Calculations on a Hf atom (in C12H27HfO3; bonded to 3 O, and to 2 O of the surface) of the adsorbed product of the step O-H* + Hf(OtBu)4 → O-Hf(OtBu)3* + tBuOH on monoclinic HfO2(-111) hydroxylated to 2.3 bridged and 2.3 terminal OH groups/nm² (coverage 0.76 × 10¹⁴ cm⁻²) with r²SCAN on r²SCAN+rVV10 geometries (remark: the product may have lower forms) yield a Bader effective charge of hafnium in the ground state of 2.54 e, a net Bader charge of the core-ionized hafnium atom, core-hole charge included of 2.67 e and a gain in QTAIM electron population of the adsorbate due to the core hole (exaggerates the charge transfer) of 0.39.
With B2GP-PLYP-D3(BJ)//ωB97X-D3(BJ), we obtain for the gas-phase ion-pair formation e⁻ + AuCl(PF3) → AuCl⁻ + PF3⁺ + e⁻ (remark: not checked against measurements) a 0 K thermochemical threshold energy of 11.59 eV.
With hybrid DFT (HSE06), we obtain for a near-interface Si2O≡Si• center with added F in Al2O3/Si(001) (at a depth of 0.6 Å in Si, measured from interface 1 between its upper (001) face and Al2O3) (remark: one site in one model; the site was built around H, so may be tight; a lower structure may be missing; not checked against measurements) a dissociation energy for release of a free F atom, defect charge q = 0 in both initial and final states of 5.76 eV, a BE relative to gas-phase atomic F (EF − EV = 0 in Si, positive = favorable binding) of 5.18 eV, an energy required to remove F as a free atom with EF at the center of the Si bandgap of 5.75 eV and an Eb vs. free F atom (EF = EC of Si, positive if bound) of 5.58 eV.
Calculations on an O atom (bonded to 3 In; 2.56 Å from the defect) at an O vacancy holding two H (charge +2; as one H on metal and a hydroxyl; the missing O was bonded to 4 In; nearest metals In at 2.1 Å, In at 2.2 Å, In at 2.3 Å, In at 2.6 Å and In at 3.6 Å) in amorphous ternary oxide containing indium and gallium in a mole ratio of 2 to 1 with LAK on r²SCAN geometries (remark: such values missed their lab check; a learned potential made the glass) yield a C_Q (e²qQ/h) of ¹⁷O of 5.17 MHz.
With DFT (PBEsol), we obtain for B at the N position (B_N) in AlN (net charge +4, off-centre B in the optimised geometry, akin to an interstitial with an adjacent vacancy) an on-site IFC of B (softest axis) of 9.2 eV/Å², a B self-force constant in the principal direction of intermediate stiffness of 21.6 eV/Å² and an on-site force constant of B along the stiffest direction of 31.7 eV/Å².
With scalar-relativistic r²SCAN, we obtain for a neutral Zr atom interacting with a neutral Bi atom in vacuum (lowest state found, repulsive part of V(R), classical collision of moving Zr with stationary Bi, lab-frame projectile energy) (remark: not checked against measurements) a Sn at 144 eV of 360 eV Å², a Sn at 431 eV of 680 eV Å², a Sn at 1437 eV of 1280 eV Å² and a Sn at 4310 eV of 2110 eV Å².
With DFT (LDA), we obtain for rock salt AlN with Be on 2.08% of the cation sites and O on 2.08% of the anion sites (stress-free, one quasi-random Al47BeN47O cell) (remark: the same calculation in r2SCAN+rVV10 missed its lab check) a total energy difference with respect to the wurtzite phase of 199.1 meV per formula unit.
Calculations on MoCp2 adsorbed on Mo/N-terminated β-Mo2N(001) with rev-vdW-DF2 yield a C–H bond length in the adsorbate of 1.15 angstrom.
With r²SCAN on HSE06 geometries, we obtain for a vacancy of C next to interstitial H in C (Fd-3m) (charge -1, spin 1, about C3v symmetry, nucleus: C with 4 C at 1.54 to 1.55 Å, 2.44 Å from the atom with the most spin, mean of 6 alike) (remark: in a test radical the isotropic part was over 25% off the all-electron value) an isotropic ¹³C hyperfine coupling constant of 15.8 MHz and a b(¹³C) (where A∥ = a + 2b) of 2.09 MHz.
With transition-state theory on r²SCAN+rVV10, we obtain for tetrakis(dimethylamido)hafnium adsorbed on a full inhibitor layer of benzotriazole (bound by benzotriazole + NH2* → C6H4N3* + NH3; 3.4 per nm²) on amorphous Si3N4 with 4.3 NH2 and 4.3 NH per nm² (1.16 nm² cell, gas at 10 Pa) (remark: not checked against measurements; one patch of a glass that a learned potential made; the slab has a lower form; with estimated vibrations) a log10 of the equilibrium fractional coverage by the intact molecule at 250 °C, ignoring reactions of -9.0.
Calculations on a Zn atom (neighbours O at 1.86, 1.92, 2.08 and 2.09 Å; nearest metal Zn at 2.89 Å; 2.42 Å from the defect) at interstitial H (charge +1; as a hydroxyl; nearest metals Zn at 2.4 Å, Zn at 2.4 Å, Zn at 2.4 Å, Ga at 2.4 Å and In at 2.7 Å) in InGaZnO4 (amorphous, low density, 5.53 g/cm³) with r²SCAN ΔSCF (remark: not checked against measurements; a learned potential made the glass; without the cell's charged background, about 0.2 eV higher per unit of positive charge) yield a XPS chemical shift ΔEb of the Zn 2p level relative to its mean in the defect-free film of 0.28 eV.
With PBE0-D3(BJ)//ωB97X-D3(BJ), we obtain for gaseous HfCl⁻ (triplet, anion of: hafnium monochloride) (remark: the singlet is spin-contaminated, so the true gap is probably about twice this) a singlet–triplet electronic energy gap (ES − ET) of 0.19 eV.
Calculations on the combined attack of HF and H3O⁺ on a Si(NH2)3-NHSi(CH3)3 cluster representing SiCN with Si–N bond rupture in aqueous medium (extra explicit H2O: 3, etchant: 1 mol/L, preassociated, mechanism: associative) with PBE0-D3(BJ)/SMD//B3LYP-D4 (remark: this method missed its lab check; probably overstates the barrier, as another protonated group would leave first; ωB97M-V's Si-N barriers are far below those from measured etch rates) yield a Gibbs free energy of activation ΔG‡ at 25 °C for the greatest climb from the reactants or any previously reached minimum of 58.4 kJ/mol and a log10 of the per-bond transition state theory rate in s⁻¹ at 25 °C with 1 M preformed etchant complex of 2.6.
With RPBE, we obtain for HCl adsorbed on bare W-terminated WC(0001) (coverage 1.14 per nm², reacted: split into Cl (on W) and H (on W), 1 Cl-H bond opened) (remark: the same calculation in r2SCAN+rVV10 missed its lab check; other products may be lower) an adsorption energy of the reacted state relative to the gas-phase molecule (negative if exothermic) of -2.53 eV.
Calculations on gaseous ZrI4 with PBE0-D3(BJ) yield a total dipole moment of 0.00 D, an energy of the highest-lying occupied molecular orbital of -7.91 eV, a calculated frontier orbital energy gap of 4.91 eV, a zero-point vibrational energy of 7.1 kJ/mol, a standard absolute molar entropy, 298 K of 421 J/(mol K) and a harmonic frequency of the mode with the highest IR intensity of 262 cm^-1.
Calculations on the reaction CCHCHCHC* → CHCHCHC* + C* on Ru(10-11) with rev-vdW-DF2 yield a transition-state C–C bond length for the bond being broken of 2.12 angstrom, a modulus of the imaginary harmonic frequency of the transition structure on a rigid slab of 363 cm^-1, a net atomic Bader charges summed over the adsorbate in the transition state of -1.27 e and an E_ZPE(TS) − E_ZPE(IS) of -0.07 eV.
With ωB97M-V without VV10//ωB97X-D3(BJ), we obtain for gaseous BBr3(OMe2) (name: tribromo(dimethyl ether)boron) a permanent electric dipole moment of 6.17 D.
Calculations on Sn in place of one Rh atom 0.8 Å below the Si-terminated MnP-type RhSi(011) surface (axes b < a < c, Sn relaxes off the site) with rev-vdW-DF2 yield a height of Sn relative to the top atomic plane of the clean surface of 0.97 angstrom, a deviation of the tin atom from the regular lattice position of 1.81 angstrom, a distance between Sn and the closest Rh atom of 2.77 angstrom, a distance between Sn and the closest Si atom of 2.81 angstrom, a Bader net atomic charge Q(Sn) of 0.45 e and a maximum atomic displacement d_max in the host of 0.31 angstrom.
With r²SCAN with semicore states, we obtain for an O atom (bonded to 4 Ga at 1.91 to 2.13 Å) in amorphous ternary oxide containing gallium and zinc in a mole ratio of 5 to 1 (pristine structure from quench run 1) (remark: such values missed their lab check; a learned potential made the glass) a C_Q (e²qQ/h) of ¹⁷O of 1.60 MHz.
With ωB97M-V/SMD//B3LYP-D4 with no outer waters and a literature proton hydration energy, we obtain for the ionization equilibrium [Sn(OH)5(H2O)]⁻ ⇌ H⁺ + [Sn(OH)6]²⁻ in water (remark: this method missed its lab check; the method's mean absolute error on like measurements is 4.1 log units) a −log₁₀ Ka (T = 25 °C) of 10.2 and a standard reaction free energy ΔG° at 25 °C of 58.1 kJ/mol.
With r²SCAN+rVV10, we obtain for the reaction RuO4 → RuO3* + O* on Mo(110), with half a layer of O in threefold hollows (2×1) (1.12 nm² cell) (remark: this method missed its lab check on barriers; a higher saddle may lie on the way; includes a rearrangement of the surface; other bonds change too; the adsorbed molecule has a nearly broken bond) a reaction barrier from the adsorbed state of 0.41 eV.
With PBE0-D3(BJ)//ωB97X-D3(BJ), we obtain for the gas-phase dissociative ionization e⁻ + AlMe2(acac) → AlMe2 + acac⁺ (rearranged) + 2 e⁻ (acac: acetylacetonato) (remark: not checked against measurements) a 0 K thermochemical threshold energy of 14.11 eV.
Calculations on a 4-layer stack of InSe in AbbA BccB CaaC AccA stacking (atomic planes listed from the bottom, A/B/C for anions and a/b/c for cations) with rev-vdW-DF2 (remark: not checked against measurements) yield a calculated E_gap of 0.60 eV.
With DFT (r2SCAN), we obtain for Al2O3 (R-3c) (corundum-type structure, in compression along [0001], other stresses relaxed) a lateral strain ε_lat normal to the plane containing the load axis and [2-1-10] at 12% longitudinal compressive strain of 2.9 %, a lateral strain ε_lat normal to the plane containing the load axis and [2-1-10] at 14% longitudinal compressive strain of 3.5 %, a lateral strain ε_lat normal to the plane containing the load axis and [2-1-10] at 16% longitudinal compressive strain of 4.2 %, a lateral strain ε_lat normal to the plane containing the load axis and [2-1-10] at 18% longitudinal compressive strain of 4.8 %, a lateral strain ε_lat normal to the plane containing the load axis and [2-1-10] at 20% longitudinal compressive strain of 5.6 % and a lateral strain ε_lat normal to the plane containing the load axis and [2-1-10] at 22% longitudinal compressive strain of 6.4 %.
Calculations on an Al atom (bonded to 5 O at 1.81 to 1.97 Å; 2.1 Å from the defect's centre; 1.8 Å into the amorphous Al2O3 from the interface at the Ga face (0001) of Al0.25Ga0.75N) at an O vacancy (charge 0; 0.8 Å into the amorphous Al2O3 from the interface at the Ga face (0001) of Al0.25Ga0.75N) in a stack of Al2O3 on (0001) Al0.25Ga0.75N with PBEsol ΔSCF on HSE06 geometries (remark: atoms' shifts narrowly missed their lab check; one small model of the interface; the glass has partly ordered; the frozen core made Al's shifts 12% off in test molecules; includes this model's interface dipole) yield an Al 2p core-level shift (CLS) from the mean binding energy inside the Al0.25Ga0.75N in the absence of the defect of 0.94 eV, an initial-state contribution to the Al 2p core-level shift relative to the mean line position inside defect-free Al0.25Ga0.75N of 0.59 eV and an Al 2p core-level shift due to final-state screening, measured from the interior average of the Al0.25Ga0.75N with the defect absent of 0.35 eV.
Calculations on P at the O position (P_O) in β-Ga2O3 (C2/m) (threefold-coordinated O site with two tetrahedral Ga neighbors, +1 charge state, P displaced off-site, free-carrier scattering neglected, defect concentration 1×10²⁰ cm⁻³, directionally averaged) with r²SCAN + T-matrix and Boltzmann transport (remark: this method missed its lab check on dopants that give free carriers; the defect's scattering is probably a little low) yield a phonon thermal conductivity at 300 K with defect-induced force-constant changes but no mass difference of 14.9 W m⁻¹ K⁻¹.
With DFT (r2SCAN), we obtain for Cu substituting for Sc at the Σ3 (112)[1-10] symmetric tilt grain boundary in L1_2 Al3Sc (1.64 nm² per solute atom) (remark: not checked against measurements; the host has moments that may be an artifact; the cut leaves faces that lie above the crystal's plain ones) a Rice-Wang change in work of separation per solute atom, solute at its most stable site on either fracture surface (negative if embrittling) of -0.92 eV, a change in work of separation per area, solute in the most favourable surface site on either side of the fracture of -0.09 J m-2 and an E(solute at its most stable site on either fracture surface) − E(solute substituted in bulk Al3Sc) of -2.41 eV.
Calculations on a vacuum-separated ZrO2 (110) slab containing 8 cation planes and constructed from the non-centrosymmetric orthorhombic structure (space group Pca2_1) (polar along c, each face carrying 3 NH3 per 37 Å² surface cell) with PBEsol on r²SCAN+rVV10 geometries (remark: not checked against measurements) yield a surface formation energy (mean of both faces, relative to the crystal and free NH3 at 0 K) of 0.19 J m-2, a total energy referenced to the bulk monoclinic (P21/c) crystal and isolated NH3 molecules at T = 0 K of 108.4 meV per cation, a bulk energy difference ΔE, parent phase minus monoclinic (P21/c) phase of 52.3 meV per cation and a binding energy per adsorbed NH3 relative to the pristine film (negative for favorable binding) of -1.031 eV.
With r²SCAN + spin-orbit coupling, we obtain for Hf5Rh2In4 (Pbam) (r2SCAN-relaxed structure, c < a < b) an areal ballistic conductance for transport normal to the (111) plane of 0.329 ×10¹⁵ S/m².
With HSE06 + Boltzmann transport with a constant relaxation time, we obtain for Lu2Ni12As7 (P-6) (at the r2SCAN equilibrium geometry) (remark: the same calculation in r2SCAN missed its lab check on Hall coefficients for a constant mean free path; so anisotropic that a polycrystal's value can lie far from the mean) an ordinary RH at 295 K (H ∥ a, low-field limit, negative if electron-like) of 2.97 ×10⁻¹⁰ m³/C, a low-field ordinary RH (295 K, H ∥ c) of 0.384 ×10⁻¹⁰ m³/C and an ordinary ⟨RH⟩ (295 K, B → 0, orientation average) of 2.11 ×10⁻¹⁰ m³/C.
With r²SCAN+rVV10, we obtain for isolated Fe atom on defective free-standing ML 1T-SnS2 (one V_S, upper S sublayer) (relaxed adsorption geometry, approach from above) (remark: this method missed its lab check) a h above the central plane of the sheet of 0.91 angstrom.
Calculations on Al at the In position (Al_In) in cubic In2O3 (In site with S6 symmetry, charge state +2, free-carrier scattering neglected) with r²SCAN + T-matrix and Boltzmann transport (remark: this method missed its lab check on dopants that give free carriers; the defect's scattering is probably a little low) yield a phononic thermal conductivity at 300 K with 1 × 10¹⁷ defects per cubic centimeter of 13.4 W m⁻¹ K⁻¹, a lattice thermal conductivity at 300 K for a defect concentration of 1 × 10¹⁸ cm⁻³ of 13.4 W m⁻¹ K⁻¹, a phonon thermal conductivity at 300 K and a defect density of 1 × 10¹⁹ cm⁻³ of 12.8 W m⁻¹ K⁻¹ and a lattice contribution to the thermal conductivity at 300 K with 1 × 10²⁰ defects per cm³ of 9.74 W m⁻¹ K⁻¹.